| Formula | Space group | Theory | Remark | Result | measured |
|---|---|---|---|---|---|
| Cs<sub>3</sub>MnO<sub>4</sub> | No. 11 | a search for the first decomposition (r2SCAN+U), in part estimated by learned potentials | the crystal is unstable | energy required to liberate one O<sub>2</sub> molecule 5.37 eV per molecule | - |
| RbCuSe | No. 194 | GGA-PBE | - | average volume per atom 27.0 A^3/atom | - |
| RbMnP | P4/nmm | r2SCAN linear response | - | linear-response magnon bandwidth W 136 meV; Curie-Weiss temperature from linear response -2277 K | - |
| CaBi<sub>2</sub>SeS<sub>3</sub> | No. 160 | HSE06+D3 | - | magnetic moment 0.00 Bohr magnetons per atom | - |
| Cs2P4S11 | C2 | r2SCAN+rVV10 | - | density 2.75 g/cm³; decomposition energy (negative if stable) 1 meV per atom; cohesive energy of the solid 3.50 eV/atom | - |
| K<sub>2</sub>CdSn | No. 194 | r²SCAN | - | enthalpy of formation -0.26 eV/atom | - |
| TaBr<sub>4</sub> | No. 12 | r2SCAN+rVV10 | - | density 5.81 g/cm³; decomposition energy (negative if stable) 3 meV per atom; cohesive energy of the solid 3.89 eV/atom | TaBr4 (orthorhombic): density 5.9 g/cm³ (X-ray density) |
| Rb2LiAs7 | R3 | an optimally tuned hybrid with spin-orbit coupling | - | calculated E<sub>gap</sub> 2.71 eV | - |